Computed values

MnCoNi10 (space group C2/m) was studied in optB88-vdW, where its net spin moment equals 0.9 μB/atom.

Nb10FeCo (space group I4/mmm) was studied in PBEsol, where its net spin moment equals 0.0 μB/atom.

Ti4PdAg3 (space group P4/mmm) (on the lattice of Sc4PdAg3) was studied in MS2, where its net spin moment equals 0.7 μB/atom.

Within LDA, MnZnSe2 (space group P-4m2) (remark: not the ground state) is found to have a net spin moment of 1.2 μB/atom.